Simulation summary

[optB88-vdW//rev-vdW-DF2] reaction WH2Cp2* → WH2(cyclo[CCHCHCHCH])(Cp)* + H* on W(110) (remark: the same calculation in rev-vdW-DF2 missed its lab check; an adsorbate's ring lies on the surface, and has nearly left its metal; it probably has a faster way to split): activation energy from the adsorbed reactant = 0.79 eV
[r²SCAN+rVV10//rev-vdW-DF2] surface reaction CH3CH(CH3)OH_ads → CH3CH(CH3)O_ads + H_ads on Mo(110) with 2.7 × 10¹⁴ cm⁻² of preadsorbed CH2CHCH2, lateral cell area: 1.12 nm² (remark: the same calculation in rev-vdW-DF2 missed its lab check on clean surfaces' barriers; the barrier may be too high, as the path starts above the reactants' lowest state): activation energy from the adsorbed reactant = 0.53 eV, ΔE_a,app (covered − clean), with gas-phase reference states = 0.60 eV
[rev-vdW-DF2] the reaction (CH3)2NNH2* → N(CH3)2* + NH2* on Ir(111) precovered with 2.9 PF3 per nm², 1.03 nm² cell (remark: this method missed its lab check on clean surfaces' barriers): activation energy from the adsorbed reactant = 0.25 eV, ΔE_a,app (covered − clean), with gas-phase reference states = -0.08 eV
[rev-vdW-DF2] SiBrI3(ads) → SiBrI2(ads) + I(ads) on Si-terminated Mo5Si3(110) (remark: this method missed its lab check; the barrier may be too low, as DFT didn't follow the whole path): activation energy from the adsorbed reactant = 0.27 eV, saddle-point energy with respect to the gaseous reactant = -2.33 eV
[RPBE//rev-vdW-DF2] CCCC(CF)O* → CCCC(C)O* + F* on η2-CuAl(001) (Al/Cu-terminated, axis convention b < c < a) (remark: the surface itself rearranges): activation energy from the adsorbed reactant = 0.43 eV
[RPBE//rev-vdW-DF2] the reaction NH3* → NH2* + H* on Ru(0001) precovered with 3.9 C2H5 per nm², 1.02 nm² cell: activation energy from the adsorbed reactant = 1.25 eV, reverse activation energy relative to the separately adsorbed products = 1.56 eV, saddle-point energy with respect to the gaseous reactant = 1.20 eV, ΔE_a,app (covered − clean), with gas-phase reference states = 0.47 eV
[optB88-vdW//rev-vdW-DF2] reaction ScBr* → Sc* + Br* on Sc/Si-terminated ScSi(010) (axes c < a < b) (remark: the same calculation in rev-vdW-DF2 missed its lab check): activation energy from the adsorbed reactant = 0.58 eV
[r²SCAN+rVV10//rev-vdW-DF2] reaction Ti(CH3)Cl3* → TiCl3* + CH3* on Si-terminated C54-TiSi2(111) precovered with 8.8 CH3 per nm², lateral cell area: 1.36 nm² (remark: the same calculation in rev-vdW-DF2 missed its lab check on clean surfaces' barriers; the surface itself rearranges; an adsorbed state may be short-lived; it may split as it lands; the layer rearranges into a higher form than its reference, and a lower one may exist; may include a further rebuilding of the surface; only an estimate, as no saddle converged): activation energy from the adsorbed reactant = 2.14 eV
[r²SCAN+rVV10//rev-vdW-DF2] PH2(ads) → PH(ads) + H(ads) on Al-terminated NiAl(100) (remark: the same calculation in rev-vdW-DF2 missed its lab check): activation energy from the adsorbed reactant = 0.76 eV
[RPBE//rev-vdW-DF2] reaction Zr(N(CH3)2)2(Cp)* → Zr(N(CH3)2)2* + (Cp)* on Al-terminated D023-ZrAl3(110) (remark: the saddle has no imaginary mode on a rigid slab): activation energy from the adsorbed reactant = 2.28 eV
[RPBE//rev-vdW-DF2] the reaction CH3CHNCH3* → CH3CNCH3* + H* on Al-terminated Ni2Al3(10-11): activation energy from the adsorbed reactant = 0.51 eV, saddle-point energy with respect to the gaseous reactant = -0.85 eV
[rev-vdW-DF2] the reaction Al(CH3)3* → Al(CH3)2* + CH3* on Al/Sc-terminated Al3Sc(111) precovered with 8.6 CH3 per nm², 1.16 nm² cell (remark: this method missed its lab check on clean surfaces' barriers; the barrier may be too high, as the path starts above the reactants' lowest state): activation energy from the adsorbed reactant = 2.00 eV, reverse activation energy relative to the separately adsorbed products = 0.86 eV, saddle-point energy with respect to the gaseous reactant = 1.39 eV